scission of surface-bound Ru(CH2CHCHCH2)(CO)3 into surface-bound Ru(CO)3 and CH2CHCHCH2 on Ru(0001) predosed with O to 10.1 atoms/nm², 1.59 nm² cell | harmonic transition-state theory on optB88-vdW//rev-vdW-DF2 (remark: the same calculation in rev-vdW-DF2 missed its lab check on clean surfaces' barriers; the barrier may be too high, as the path starts above the reactants' lowest state; only an estimate, as no saddle converged; may be too fast, as any rise to the separated fragments isn't counted) | log₁₀ of the reaction probability per gas-surface collision at 300 °C, without blocking by the layer 0.0
Mg-for-Hf substitution at the (100)-plane 180° ferroelectric domain wall in o-phase (Pca2_1) HfO2, with the tetragonal pattern kept and the polar layers in register, charge -2, defect at (0, 0, 0) of the non-polar parent's cell, one defect per 51 Å² of wall, wall moving with oxygen staying in its cation tetrahedron | LDA on r2SCAN+rVV10 geometries (remark: not checked against measurements; the fixed cell favours places midway through a step; depends on the cell's width; uncorrected for its images' field, which can attract the wall) | activation energy of the single wall step that crosses the defect, taken in the easier direction 0.330 eV | energy barrier for the DW to step through the point defect, hard direction of motion 0.333 eV | highest overall energy barrier for domain-wall motion past the defect in the easier direction 0.364 eV | largest overall uphill energy for the domain wall to get past the defect, harder of the two directions 0.367 eV
Si(111) terminated with one Cl per outermost Si atom, etch step Cl(g) → Cl (on the site's own Si), with the surface's Si-Si and Si-Si (the named bond) parted, and Si-Cl formed (the first reaction of Cl• near the Si-Si back bond of (*Si)2SiCl2; once the site has reacted with 1 Cl2), 1.15 nm² cell | HSE06-D3(BJ)//r2SCAN+rVV10 (remark: this method missed its lab check on barriers; an adsorbed atom starts beneath the surface; another bond may react more easily; includes the strain of a crowded layer; semilocal DFT tends to lower or remove radicals' barriers) | activation energy from the adsorbed state 0.45 eV
amorphous In-Ga-Zn oxide (In:Ga:Zn = 5:1:6), O atom (bonded to 1 In and 3 Zn; 3.10 Å from the defect) at an O vacancy (charge +2; the missing O was bonded to 4 Zn; nearest metals Zn at 2.5 Å, Zn at 2.6 Å, Zn at 2.6 Å, Zn at 2.9 Å and Zn at 3.0 Å) | r2SCAN meta-GGA (remark: such values missed their lab check; a learned potential made the glass) | ¹⁷O quadrupole coupling C_Q (eQV_zz/h) -1.31 MHz | EFG asymmetry parameter η 0.30
a-Al2SiO5, reaction Si-O + HCl → Si-Cl + H-O of one molecule with one Si-O bond, at one 1.57 Å bond picked for a low transition state, with the attacked Si bonded to 4 O, and the leaving O to 1 Si and 1 Al at an angle of 134° to the bond, in the product | r2SCAN+rVV10 (remark: a learned potential made the glass; other bonds change too; the attacked bond doesn't fully break) | interatomic distance from the attacked Si center to the leaving-group O 1.74 Å | distance between the attacked Si and the Cl of the molecule 2.22 Å | internuclear distance r from the transferred H to the Cl of the attacking molecule 3.58 Å | distance d(O–H) between the leaving and transferred atoms 1.00 Å
adsorbed Pd monomer at a type-B step (triangular microfacet) on Hf(0001) | DFT (PBEsol) (remark: the same calculation in r2SCAN+rVV10 missed its lab check on metal adatoms) | atomic adsorption energy at the ascending step edge, relative to the free atom (negative if bound) -5.860 eV
α-cristobalite SiO2(101) with 4.9 single silanols per nm², surface O atom (bonded to Si, and to Si of the adsorbate; level with the adsorbate-free surface's top heavy atom) beside the adsorbed product of the step O-SiH2(NHtBu)* + O3 → O-SiH(NHtBu)(OOOH)* (earlier: SiH2(NHtBu)2 binds at O-H and loses NHtBu as tBuNH2), coverage 0.61 per nm² | r2SCAN on r2SCAN+rVV10 geometries (remark: the product may have lower forms) | initial-state Bader charge of O (no core hole) -1.62 e | O Bader charge (core-hole state, incl. hole charge) -0.90 e
ordered Hf0.5Zr0.5O2 [Pc, No. 7], yttrium substituting for hafnium next to yttrium substituting for zirconium (YHf–YZr), an ordered alloy, in its lowest form at each charge | HSE06 hybrid DFT (remark: not checked against measurements) | change in defect formation energy at -1.5% volumetric strain under hydrostatic deformation, charge state 0 362 meV | change in defect formation energy at +1.5% volumetric strain under hydrostatic deformation, charge state 0 -348 meV | E_form(ε_biax = -2%) − E_form(ε_biax = 0), (001) plane, q = 0 539 meV | E_form(ε_biax = +2%) − E_form(ε_biax = 0), (001) plane, q = 0 -491 meV | ΔE^f (q = 0, σ ∥ [100], ε = -1%) 19 meV | ΔE^f (q = 0, σ ∥ [100], ε = +1%) -15 meV
bixbyite In2O3, molybdenum substituting for indium next to nitrogen substituting for oxygen (MoIn–NO), charge +2, C1 symmetry, local vibrational mode: the highest of 4 found about its light atoms, mainly a stretch of Mo-N | r2SCAN meta-GGA (remark: its lab check passed, but had no case like this) | harmonic ¹⁴N → ¹⁵N isotope shift for the defect N atom -25.9 1/cm
amorphous InGaZnO4, Zn atom (neighbours O at 1.89, 1.91 and 2.05 Å; H at 1.82 Å; nearest metal Zn at 3.17 Å; 1.82 Å from the defect) at an O vacancy with one H 2.7 Å away (charge 0; as H on metal; the missing O was bonded to 1 In, 1 Ga and 1 Zn; the metals nearest to the vacant site are In at 2.0 Å, Zn at 2.1 Å, Zn at 2.3 Å, Zn at 3.1 Å and In at 3.2 Å) | HSE06 on r2SCAN geometries (remark: a learned potential made the glass; the structure isn't a minimum in HSE06; it may ionize in a larger cell; this form is never the stable one in HSE06) | s contribution to the local spin moment in the PAW sphere 0.003 electrons | l = 1 projected spin population in the atom's PAW augmentation sphere 0.010 electrons | nd↑ − nd↓ in the atom's PAW sphere 0.003 electrons
bulk GaP (F-43m) in which 1.56% of the gallium sites are occupied by magnesium (impurity density 3.9×10²⁰ cm⁻³), periodic array of neutral dopants, at the undoped r2SCAN lattice, no spin-orbit coupling | LAK on r2SCAN geometries (remark: the same calculation in HSE06 missed its lab check) | rigid-band optical mass of the undoped host at the same hole density 0.473 m0 | unscreened intraband plasma energy ħω_p of the dopant-free host with the Fermi level rigidly shifted to the same hole density 1.06 eV
α-Al2O3(0001) (hydroxylated, bridging OH: 15.3 nm⁻²), gain peak (mostly the O-H stretch of hydrogen-bonded OH bonded to two Al) in the infrared difference spectrum (after less before, reacting groups only, field normal to the surface, 20 cm-1 line width) of the step Ru(dmbd)(CO)3 → Ru(dmbd)(CO)2* + CO (dmbd = 2,3-dimethylbutadiene), 1.4 nm² cell | r2SCAN+rVV10 (remark: not checked against measurements; the product may have lower forms) | ΔIIR gained per cell (equal-height single line) 88 km/mol
Ru(acac)2(CO)2 adsorbed on Ru/Si-terminated CsCl-type RuSi(110), acac: acetylacetonate | detailed balance with unit sticking on r2SCAN+rVV10//rev-vdW-DF2 (remark: the same calculation in rev-vdW-DF2 missed its lab check on binding energies) | log10 k_des (s⁻¹) at 300 °C 11.1 | log10 k_des (s⁻¹) at 400 °C 12.6
baddeleyite-type HfO2, strontium substituting for hafnium next to the copper interstitial (Sr_Hf–Cu_i), charge -1, atom: Cu with 5 O at 1.95 to 2.53 Å and 3 Hf at 2.49 to 2.78 Å, part of the defect | HSE06 ΔSCF on r2SCAN geometries (remark: such values missed their lab check, which had only other elements) | Cu 2p XPS chemical shift vs. Cu on the Hf site (q = -3) 2.65 eV
a-GaZnO (Ga:Zn = 2:1), O atom (bonded to 2 Ga and 1 Zn; 2.79 Å from the defect) at interstitial H (charge +1; as a hydroxyl; nearest metals Ga at 2.3 Å, Zn at 2.4 Å, Ga at 2.5 Å, Ga at 2.5 Å and Zn at 2.6 Å) | r2SCAN meta-GGA (remark: not checked against measurements; a learned potential made the glass; without the cell's charged background, about 0.2 eV higher per unit of positive charge; with the core hole its sign may differ) | initial-state ΔBE(O 1s) vs. the O mean in the defect-free film 0.02 eV | initial-state chemical shift of the O 1s XPS binding energy from the same atom's defect-free value 0.23 eV
LaCl3(10-10), reaction LaH* + Cl* + H2(g) → LaH2* + HCl(g) at a top La atom (originally bonded to 8 Cl), 1.96 nm² cell | ωB97M-V//r2SCAN+rVV10 (remark: not checked against measurements) | ligand-uptake reaction energy 2.28 eV